formula	system	method	remark	log10 of the uptake rate on Mo(110) over that on Si3N4 (250 °C)	log10 of the uptake rate on Mo(110) over that on Si3N4 (400 °C)	log10 of the uptake rate on Mo(110) over that on Si3N4 (550 °C)
bare Mo(110) versus amorphous Si3N4 with 4.3 NH2 and 4.3 NH per nm²	initial uptake of MoO2Br2 with no inhibitor, precursor at 10 Pa	transition-state theory on rev-vdW-DF2//r2SCAN+rVV10 (no better than guessing on published processes)	this method missed its lab check on sticking probabilities; first steps on ideal surfaces, not a film's selectivity; one patch of a glass that a learned potential made; the slab has a lower form; this approach missed its lab check on selectivity; uptake on Mo(110) may be too high	0.0	0.1	0.3